Computed values

Crystal & Space group & System & Functional & Remark & Result \\
\hline
ligand-exchange equilibrium [In(H2O)6]³⁺ + SO4²⁻ ⇄ [In(SO4)(H2O)5]⁺ + H2O in aqueous medium & - & ligand, in any protonation state: sulfate & PBE0-D3(BJ)/SMD//B3LYP-D4 with no outer waters & the same calculation in ωB97M-V/SMD missed its lab check; the method's mean absolute error on like measurements is 8.8 log units & log10 K_assoc at T = 25 °C 16.7 \\
gallium zinc oxide (amorphous, 2 Ga per 1 Zn) & - & O atom (bonded to 2 Ga and 1 Zn; 3.06 Å from the defect) at interstitial H (charge -1; as a hydroxyl; nearest metals Zn at 2.6 Å, Zn at 2.6 Å, Zn at 2.6 Å, Zn at 2.7 Å and Zn at 2.7 Å) & r²SCAN & such values missed their lab check; a learned potential made the glass; metals trap two of the electrons, and in HSE06 such forms are almost never as stable as charge +1; includes a lasting rearrangement of the glass; the sign means little, as η is near 1 & NQCC C_Q for ¹⁷O 5.11 MHz; quadrupolar asymmetry parameter ηQ 0.92 \\
m-hafnia & - & Mg_{Hf}, charge -1, spin 1/2, about C1 symmetry, nucleus: O with 3 Hf at 2.04 to 2.18 Å, 2.71 Å from the atom with the most spin & r²SCAN on HSE06 geometries & this charge is never the stable one & N↑ − N↓ in the atom's Voronoi cell 0.060 electrons \\
gas-phase dissociation AlCl2(OMe) → AlCl2 + OCH3 & - & - & r²SCAN-D4//ωB97X-D3(BJ) & not checked against measurements & bond dissociation energy at 0 K 4.53 eV \\
ZrAl & Cmcm & randomly distributed Al_Zr substitutional defects, defect-to-lattice-site ratio 6.2:100, corresponding to 12% of the zirconium positions & PBEsol & - & minimum Zr–Zr nearest-neighbor distance 3.07 Å; minimum interatomic distance r_min for Zr-Al pairs 2.78 Å; minimum Al–Al nearest-neighbor distance 2.54 Å \\
O-bound H⁺ at the 180° DW on (110) in o-HfO2 (Pca2_1) & - & with the tetragonal pattern reversed and the polar layers in register, charge +1, defect at (0.25, 0.75, 0.25) of the non-polar parent's cell, 3-fold O site, one defect per 73 Å² of wall, wall moving with oxygen crossing the cation plane & PBEsol on r²SCAN+rVV10 geometries & not checked against measurements; depends on the cell's width; a lower path may be missing; uncorrected for its images' field, which can attract the wall & easier-direction activation barrier for a domain-wall step across the defect 0.224 eV; ΔE‡ of the domain-wall step through the defect, harder direction 0.328 eV; largest overall uphill energy for the domain wall to get past the defect, easier of the two directions 0.429 eV; overall barrier to wall passage through the defect, higher-barrier direction 0.429 eV \\
[Ta(C2H3O2)(OH)5]⁻ dissolved in water & - & octahedral, singlet, ligand bound by 1 carboxyl O; ligand, in any protonation state: acetate & B3LYP-D4/C-PCM with no outer waters & - & Ta–O(carboxyl) distance 2.181 Å; minimum Ta–OH bond distance 1.943 Å; maximum Ta–O bond length to a hydroxide ligand 2.000 Å \\
InGaZnO4 & P2/m & interstitial F, with its cations ordered, net spin 1 μB at charge 0 and 0 μB at charge -1 & DD-r²SCAN & the carrier changes its orbital on the way; one vibration describes it poorly; such barriers missed their lab check, and real ones can be far lower & classical e⁻ capture barrier (CCD curve crossing, q_initial = 0) 0.04 eV; ΔEb for e⁻ capture (Marcus), initial charge state 0 0.15 eV; Marcus hole-capture barrier, q = -1 0.00 eV \\